DFT results

W₂RhPt [Cmmm]
functional: r2SCAN
σ_abs/V for a small spherical nanoparticle in water at λ = 400–700 nm: 8.7 μm²/μm³
σ_abs/V for a small spherical nanoparticle in water at λ = 700–1350 nm: 3.6 μm²/μm³

V₁₁W₂ [R3̄m]
functional: r2SCAN
partial DOS of V 3d states at E_F per eV and V atom: 0.56
partial DOS of W 5d states at E_F per eV and W atom: 0.23

Ag₆Se₂ClF [R3]
functional: HSE06
theoretical E_g^dir: 1.64 eV
theoretical SOC-corrected band gap: 1.01 eV

Sr₂IrGa₃ [P6₃/mmc]
functional: r2SCAN
ρλ figure of merit along the worst transport axis: 29.2 ×10⁻¹⁶ Ω m²

KLuPo₂ [R3̄m]
functional: HSE06
theoretical band gap: 1.73 eV

molybdenum iron boride [Immm]
functional: r2SCAN
Bader volume averaged over Mo sites: 12.6 Å3
Bader volume averaged over Fe sites: 9.9 Å3
Bader volume averaged over B sites: 8.3 Å3

Sc5Sn3P [P63/mcm]
functional: r2SCAN
3p orbital population per P atom (occupied states): 3.9
mean energy of the filled phosphorus 3p states measured from the Fermi level: -3.40 eV

LaNiBC [P4/nmm]
functional: r2SCAN
C11: 233 GPa
C12: 106 GPa
C13: 88.6 GPa
C33: 241 GPa
C44: 51.6 GPa
C66: 91.6 GPa